indium phosphide InP (F-43m, cubic), ordered alloy formed by replacing 1 out of every 8 P atoms with C, neutral In8P7C supercell, space group F-43m, uniaxial tension along [111], all other stress components relaxed by r2SCAN -> strain energy (at 15% tensile strain) 154.5 meV/atom, strain energy (at 16.2% tensile strain) 176.3 meV/atom, strain energy (at 17.5% tensile strain) 196.9 meV/atom
H-covered GaN(0001)-2×2 with N adatoms, reaction GaH(g) → GaH* (adsorption of a growth species), 1.05 nm² cell by r2SCAN+rVV10 (remark: not checked against measurements; a bond of the slab itself opens) -> adsorption energy (negative if bound) -2.60 eV
body-centered cubic Hg, r2SCAN-relaxed structure by r2SCAN + Boltzmann transport with a constant mean free path (remark: not checked against measurements; the lattice has imaginary phonons at 295 K in one or more functionals) -> transverse orbital magnetoresistance Δρ/ρ (averaged over three axes, with field times mean free path at 100 T nm) 0.89 %, transverse orbital magnetoresistance Δρ/ρ (averaged over three axes, with field times mean free path at 1000 T nm) 41 %, longitudinal orbital magnetoresistance Δρ/ρ (averaged over three axes, with field times mean free path at 100 T nm) 0.40 %, longitudinal orbital magnetoresistance Δρ/ρ (averaged over three axes, with field times mean free path at 1000 T nm) 15 %
amorphous ternary oxide containing indium and gallium in a mole ratio of 1 to 5, O atom (of a hydroxyl; neighbours Ga at 1.83 Å (which has 4 O), Ga at 2.16 Å (4 O); H at 0.976 Å; 0.98 Å from the defect) at an O vacancy holding two H (charge +2; as one H on metal and a hydroxyl; the missing O was bonded to 3 Ga; nearest metals Ga at 2.0 Å, Ga at 2.2 Å, Ga at 2.6 Å, Ga at 3.2 Å and Ga at 3.4 Å) by LAK on r2SCAN geometries (remark: such values missed their lab check; a learned potential made the glass; the sign means little, as η is near 1) -> quadrupole coupling C_Q of ¹⁷O 6.72 MHz, field-gradient asymmetry η 0.91
polar o-phase (Pca21) Hf0.5Zr0.5O2 (101) film with 8 layers of metal ions and vacuum on both sides, c as the polar axis, Hf and Zr alternating plane by plane, 2 O removed from each face of the 37 Å² slab cell with 2 F added for each one by r2SCAN on r2SCAN+rVV10 geometries (remark: not checked against measurements; includes the effect of the field from its faces' net charge; it may have no barrier to the lower form; only metastable) -> excess energy per surface area (mean of both faces, relative to the crystal and free HF and H2O at 0 K) -0.343 J/m², energy relative to the bulk monoclinic (P21/c) phase and free HF and H2O at 0 K -43.7 meV per cation, energy change from the bare film (per O replaced by 2 F, taking up HF and giving off H2O, negative if favorable) -2.634 eV
the gas-phase dissociative ionization e⁻ + C2F3Br → CFBr + CF2⁺ + 2 e⁻, parent molecule: bromotrifluoroethylene by CCSD(T)//ωB97X-D3(BJ) -> thermochemical threshold energy at 0 K 14.91 eV
interface-adjacent H interstitial at the coherent Al0.25Ga0.75N/GaN(0001) heterointerface, 2.5 Å into the Al0.25Ga0.75N from interface 1, the Ga face, (0001), of GaN against Al0.25Ga0.75N, bonded to 1 N at charge +1, bonded to 3 Ga at charge -1 by TASK (remark: one site in one model; one charge is only metastable; the same calculation in HSE06 missed its lab check) -> transition level above valence band of GaN (+1/0) 3.24 eV
Si (Fd-3m, cubic), ordered alloy formed by replacing 1 out of every 32 Si atoms with Sn, neutral Si31Sn supercell, space group I-43m, uniaxial tension along [111], all other stress components relaxed by RPBE -> true tensile stress (at 15% tensile strain) 17.1 GPa, true tensile stress (at 17.5% tensile strain) 17.5 GPa, true tensile stress (at 20% tensile strain) 17.2 GPa, true tensile stress (at 22.5% tensile strain) 5.37 GPa
N* on Mo(321) by rev-vdW-DF2 -> shortest bond from adsorbate N to surface Mo 1.97 Å
Ru(0001) with a quarter monolayer of atomic oxygen adsorbed at hcp hollows in a (2×2) arrangement, surface Ru atom (bonded to O and 9 Ru, and to Cl of the adsorbate; 1.1 Å below the adsorbate-free surface's top heavy atom) beside reacted SiMe2Cl2 (split into C2H6ClSi (on O and Ru) and Cl (on Ru)), coverage = 0.99/nm2 by r2SCAN+rVV10 (remark: other products may be lower) -> bond length Ru-O 2.01 Å, shortest bond length Ru-Ru 2.58 Å, longest bond length Ru-Ru 2.87 Å, bond length Ru-Cl (to the adsorbate) 2.56 Å
amorphous InGaZnO4 generated with a cooling rate of 270 K/ps, O atom (bonded to 2 Ga and 1 Zn; 2.67 Å from the defect) at an O vacancy holding one H (charge -1; as H on metal; the missing O was bonded to 1 In, 1 Ga and 2 Zn; nearest metals Ga at 1.9 Å, In at 2.2 Å, Zn at 2.2 Å, Zn at 2.7 Å and Zn at 3.6 Å) by r2SCAN (remark: not checked against measurements; a learned potential made the glass; it may ionize in a larger cell; metals trap two of the electrons, and in HSE06 such forms are almost never as stable as charge +1; without the cell's charged background, about 0.2 eV higher per unit of positive charge; with the core hole its sign may differ) -> initial-state O 1s binding-energy shift (relative to its element's mean in the defect-free film) -0.43 eV, initial-state O 1s binding-energy shift (relative to the same atom without the defect) 0.06 eV
the reactant complex of the gas-phase reaction Ru(C2H5)Cp(CO) + B(OH)(OSiH3)2 → RuH(OB(OSiH3)2)(C2H5)Cp(CO), singlet; second reactant: a molecular model of boron's hydroxyl; surface modeled: silica by r2SCAN-D4//ωB97X-D3(BJ) (remark: not checked against measurements) -> enthalpy at 298 K relative to the separated reactants -32.4 kJ/mol
bare Cu2O(111), ordered monolayer of the carboxylic acid C11H5F17O2 (R-COOH → RCOO* + H*, R = 1H,1H,2H,2H-perfluorodecyl, H* on a surface anion), 1.61 molecules per nm², 1 per cell by r2SCAN+rVV10 on rev-vdW-DF2 geometries (remark: not checked against measurements; a non-stoichiometric surface may be more stable; protons moved, so the layer isn't quite the equation's product; includes a rearrangement of the surface; the reference surface relaxed to a lower form) -> reaction energy per molecule (from the uncoated surface and the gas, negative if favourable) -2.40 eV
Cu2Al3 intermetallic (P-3m1, trigonal), r2SCAN-relaxed structure by LAK + Boltzmann transport with a constant relaxation time (remark: the same calculation in r2SCAN missed its lab check on Hall coefficients for a constant mean free path) -> ordinary weak-field Hall coefficient at 295 K (negative if electron-like) (field along a) 2.25 ×10⁻¹⁰ m³/C, ordinary weak-field Hall coefficient at 295 K (negative if electron-like) (field along c) 1.74 ×10⁻¹⁰ m³/C, ordinary weak-field Hall coefficient at 295 K (negative if electron-like) (averaged over directions) 2.08 ×10⁻¹⁰ m³/C
CoH(PF3)(a) → Co(PF3)(a) + H(a) on CoSi(100)-Co/Si by optB88-vdW//rev-vdW-DF2 (remark: the same calculation in rev-vdW-DF2 missed its lab check) -> activation barrier from the adsorbed reactant 0.48 eV
the gas-phase dissociative electron attachment e⁻ + Ru(OAc)2 → Ru(OAc)⁻ + OAc by B2GP-PLYP-D3(BJ)//ωB97X-D3(BJ) (remark: not checked against measurements) -> thermochemical threshold energy at 0 K 3.49 eV
an O vacancy near the interface of amorphous Al2O3 on bixbyite In2O3(001), 7.2 Å into the bixbyite In2O3 from interface 2, total charge +1, reaction: H in the O vacancy → the vacancy + H on a nearby anion by HSE06 + transition-state theory with a kT/h prefactor (remark: one path at one site in one model; may include a change elsewhere in the stack; not checked against measurements) -> log10 of the zero-point-corrected forward rate per second (at 125 °C) -5.6, log10 of the zero-point-corrected forward rate per second (at 400 °C) 2.2, log10 of the zero-point-corrected reverse rate per second (at 125 °C) 5.7, log10 of the zero-point-corrected reverse rate per second (at 400 °C) 8.9
amorphous In-Ga oxide (In:Ga = 2:1), In atom (neighbours O at 2.06, 2.08, 2.15, 2.21, 2.25 and 2.57 Å; nearest metal In at 3.11 Å; 5.37 Å from the defect) at an O vacancy (charge +1; the missing O was bonded to 3 In and 1 Ga; nearest metals In at 1.9 Å, In at 2.1 Å, Ga at 2.2 Å, In at 2.7 Å and Ga at 3.3 Å) by r2SCAN (remark: a learned potential made the glass; this form is never the stable one in HSE06) -> net s spin on the atom (in its PAW sphere) 0.002 electrons, net p spin on the atom (in its PAW sphere) 0.001 electrons, net d spin on the atom (in its PAW sphere) 0.001 electrons
zincblende GaAs, substitutional Si impurity at the Ga site complexed with a substitutional O impurity at the As site, charge 0, atom: Si with 1 O at 1.62 Å and 3 As at 2.37 to 2.51 Å, part of the defect by PBEsol ΔSCF on r2SCAN geometries (remark: such values missed their lab check; one k-point can split like atoms by about 0.3 eV; the frozen core may make Si's shifts 10 to 20% too large; less sure, as charge may have moved towards the hole) -> core-level Si 2p binding-energy shift (relative to Si on Ga's site at charge +1) -0.02 eV
lanthanum gallium chloride La3Ga4Cl (I4/mcm, tetragonal), r2SCAN-relaxed structure by PBEsol -> mean Fermi velocity 4.27 ×10⁵ m/s
adlayer of IrCp on Ir(111), supercell area of 1.61 nm² by RPBE//rev-vdW-DF2 (remark: not checked against measurements; at best metastable in rev-vdW-DF2; a forced packing, past saturation; lies above a mixture of thinner and denser layers in rev-vdW-DF2) -> mean formation energy per adsorbate (5.0 per nm², against Ir(s), CH4(g) and H2(g)) 7.68 eV
CCCH2CH(O)O(a) → CCCH2CHO(a) + O(a) on the W(110) facet by rev-vdW-DF2 (remark: this method missed its lab check) -> activation barrier from the adsorbed reactant 0.52 eV
rutile-phase TiO2 with 1 substitutional Zr on the Ti sublattice per 16-formula-unit supercell, stress-free, space group Fmmm by r2SCAN+rVV10 (remark: not checked against measurements; its symmetry isn't settled) -> mean bond length of Ti 1.957 Å, shortest bond of Ti 1.924 Å, effective coordination number of Ti 6, largest displacement of Ti from its ideal site 0.05 Å, mean bond length of Zr 2.067 Å, shortest bond of Zr 2.066 Å
OH-terminated amorphous SiO2 (4.1 OH nm⁻²), reaction O-H* + HfI4 → O-HfI3* + HI at a full inhibitor layer of bis(dimethylamino)dimethylsilane (bound by SiMe2(NMe2)2 + H* → SiC4H12N* + C2H7N; 2.1 per nm²), less one molecule per cell,, surface cell area 1.45 nm² by r2SCAN+rVV10 (remark: not checked against measurements; an unconfirmed saddle; one patch of a glass that a learned potential made; the reference layer relaxed to a lower form; the slab has a lower form) -> transition-state energy (relative to the separated reactants) -0.21 eV, activation barrier (from the adsorbed state) 0.61 eV, shift of the transition-state energy by the inhibitor (inhibited less uninhibited surface, each at its best site) 0.60 eV
ferroelectric orthorhombic ZrO2, substitutional Cu impurity at the Zr site by r2SCAN with HSE06 band edges (remark: less sure for a partly filled d or f shell; the host's gap may be too narrow; this method missed its lab check) -> transition level above valence band (+3/+1) 0.84 eV, transition level below conduction band (+3/+1) 4.65 eV, transition level above valence band (+1/-1) 1.15 eV, transition level below conduction band (+1/-1) 4.35 eV, transition level above valence band (-1/-2) 1.91 eV, transition level below conduction band (-1/-2) 3.58 eV
Ta(CH3OH)(NH) adsorbed on N-terminated ε-TaN(10-11) by r2SCAN+rVV10//rev-vdW-DF2 (remark: the same calculation in rev-vdW-DF2 missed its lab check) -> formation energy (against Ta(s), CH4(g), H2O(g), NH3(g) and H2(g)) -0.75 eV
the gas-phase reaction SnMe3(OMe) → SnMe3 + OMe by ωB97M-V//PBE0-D3(BJ) (remark: not checked against measurements) -> bond dissociation enthalpy at 298 K 337.1 kJ/mol, Gibbs energy of reaction at 298 K and 1 bar 290 kJ/mol, Gibbs energy of reaction at 500 K and 1 bar 256 kJ/mol, Gibbs energy of reaction at 700 K and 1 bar 223 kJ/mol
B-substituted wurtzite AlN (25% of all cation sites) with substitution limited to every second c-plane cation layer, Al36B12N48 supercell, zero stress by HSE06 -> static permittivity perpendicular to c (at fixed strain) 9.07, static permittivity along c (at fixed strain) 9.51
diamond-cubic Ge, substitutional Mo impurity by r2SCAN (remark: this charge state isn't settled) -> distance from the Mo atom to its nearest neighbour, Ge (charge -1) 2.44 Å, displacement of the Mo atom from the lattice site (charge -1) 0.10 Å
free pair of neutral phosphorus and zinc atoms, vs. Ecm, classical scattering on the repulsive part of V(r), lowest state found by scalar-relativistic CCSD(T) (remark: not checked against measurements) -> momentum-transfer cross section (at 100 eV) 3.03 Å², momentum-transfer cross section (at 300 eV) 1.79 Å², momentum-transfer cross section (at 1000 eV) 0.932 Å², momentum-transfer cross section (at 3000 eV) 0.435 Å²
Si2ON2 (Cmc21, orthorhombic), substitutional As impurity at the O site by r2SCAN with HSE06 band edges (remark: such peaks were too low in GaN; this method missed its lab check on levels) -> emission peak if radiative (electron capture at charge 0) 2.44 eV
Ti(NH2)Br4 adsorbed on N/Ti-terminated TiN(100) by rev-vdW-DF2 (remark: this method missed its lab check) -> formation energy (against Ti(s), HBr(g), NH3(g) and H2(g)) -8.96 eV